| compound | symmetry | system | theory | ¹¹⁵In nuclear quadrupole coupling constant [MHz] | spin density integrated over the atom's Voronoi cell [electrons] |
|---|---|---|---|---|---|
| InGaZnO₄ | P2/m | N_O–V_Zn complex, Ga and Zn ordered in rows, charge -2, spin 1/2, on the O site with 2 Ga and 2 Zn at a mean 2.03 Å, about Cs symmetry, nucleus: In with 6 O at 2.14 to 2.23 Å, 3.1 Å from the atom with the most spin | r²SCAN on HSE06 geometries | 147 | -0.001 |